Compound & Symmetry & System & Functional & Result & measured \\
\hline
YHTeSe & Pm & - & DFT (LDA) & mean atomic volume 25.1 Å³ per atom & - \\
Cu₄Si & #87 & - & DFT-r2SCAN & a-axis lattice constant 5.629 Å; lattice parameter c 3.647 Å; density ρ 8.113 g cm⁻³; mean nearest-neighbour distance 2.480 Å; average distance from Si to its 12 nearest neighbors 2.533 Å & Cu4Si (phase not stated): density = 7.53 g/cm³ \\
ZrTiSi2O8 & Immm & - & evGW0@r2SCAN & computed band gap 3.52 eV & - \\
PbSe2 & Pa-3 & +1.2% biaxial strain in the (111) plane & SevenNet-0 (machine-learned potential) & lowest optical phonon frequency at Γ (imaginary shown as negative) 12.25 cm⁻¹ & - \\
Sr2AgSb & R-3m & - & PET-OMat-S (machine-learned potential) & bulk modulus K 32 GPa & - \\
LaCuGa₂ & #166 & keeping the LaAuGa₂ lattice & DFT-HSE06 & lowest optical phonon frequency at Γ (imaginary shown as negative) 85.08 cm⁻¹ & - \\
Li2AgAuZrS4 & I222 & - & DFT (LDA) & effective mass of electrons 0.35 m_e & - \\
molybdenum(III) chloride & #167 & - & DFT-PBEsol & computed lowest direct band-gap energy E_dir 0.818 eV & - \\